ordered HfTe$_{1.25}$S$_{0.75}$ (space group Cm)
functional: PET-MAD-S 1.6 (machine-learned potential)
remark: doubtful: it includes the strain energy of another functional's geometry
energy of mixing from HfS2 and HfTe2 in the P-3m1 structure: 16.65 meV/atom